- Y6Bi5Te7 in Pccm: r2SCAN+rVV10 modulus of elasticity in shear 33 GPa, elastic modulus 84 GPa
- InKTe2 in I4/mcm, #140: r2SCAN+rVV10 mean refractive index change per unit pressure 64.81 10⁻³ per GPa, maximum stress-optic constant C 46.45 per TPa, maximum acousto-optic figure of merit M2 for longitudinal waves 114.84 10⁻¹⁵ s³/kg, highest value of the Brillouin figure n⁷p²/(ρv) 2028 10⁻⁹ m² s/kg
- Ag6ZnBe2Si3Se12 in I-4: DFT (r2SCAN) mass density 5.32 g/cm³, E_hull (compound itself excluded from the hull) 13 meV atom⁻¹, cohesive energy Ec 3.42 eV/atom
- AgBa2CaHf3TaO12 in P1, temperature: 300: Boltzmann equation in PET-MAD, on a structure that the potential relaxed and DFT didn't τ_4ph⁻¹/τ_tot⁻¹ for heat-carrying phonons at T = 300 K (machine-learned potential, Boltzmann equation) 8.7 %, phonon MFP at 50% of cumulative κL at 300 K from the Boltzmann transport equation with an MLIP 1.4 nm, a-axis lattice thermal conductivity at 300 K (BTE, machine-learned potential) 1.76 W m⁻¹ K⁻¹, lattice thermal conductivity κb at 300 K from BTE calculations with an ML potential 1.78 W m⁻¹ K⁻¹, MLIP-based BTE lattice thermal conductivity along c at 300 K 1.74 W m⁻¹ K⁻¹
- caesium metavanadate (CsVO3) in Pbcm, #57: r2SCAN+U total magnetic moment per atom 0.00 μB per atom
- Sr4PtBi2 in I-42d, temperature: 900, bands: hse06, carriers: electrons, doping: 19: perturbation theory (r2SCAN) ε∞ used in AMSET 12.5
- PtYAsO6 in P312, #149: DFT (r2SCAN) total magnetic moment per atom 0.00 μB per atom
- AlHg2CuTe4 in Pmn21, #31: hybrid DFT (HSE06) calculated electronic band gap 1.01 eV